Simulation summary

Ca2HgO2I2 (space group C2/m) by PBEsol -> electron effective mass m* 0.38 m0
InGaF6 (space group R-3) by PBEsol -> electron effective mass m* 0.50 m0
orthorhombic C4H10NO5Re (space group Pca21), pressurized to 1.5 GPa by HSE06+D3 (remark: doubtful) -> electron effective mass m* 8.79 m0
triclinic C16H2Br2F10N4 (space group P-1), pressurized to 4 GPa by r²SCAN+D3(BJ) (remark: doubtful) -> electron effective mass m* 3.69 m0
orthorhombic C4O4Os (space group Ibam) by r²SCAN+rVV10 (remark: doubtful) -> electron effective mass m* 1.74 m0
orthorhombic MoSe6Te2W3 (space group Pmm2), strained +6.75% in shear between [010] and [001] by r²SCAN+rVV10 -> electron effective mass m* 0.59 m0
tetragonal CaMo2O8Pb (space group I-4) by r2SCAN -> electron effective mass m* 2.12 m0
tetragonal Br5ClGeRb2 (space group I4mm) by MGGAC -> electron effective mass m* 0.52 m0
monoclinic C10H8BrN3O2 (space group P21/m), ε_biax = -2% in the (001) plane by rVV10 (remark: doubtful) -> electron effective mass m* 6.99 m0
hexagonal AsBa2BiLi2 (space group P-6m2), fixed Li2Ba2SbBi cell by PBEsol -> electron effective mass m* 0.34 m0
tetragonal CaFMgP (space group P4/nmm) by LDA (VWN) -> electron effective mass m* 0.41 m0
monoclinic ClI5K2Na4 (space group C2/m), strained +3.6% in shear between [010] and [001] by PBEsol -> electron effective mass m* 0.30 m0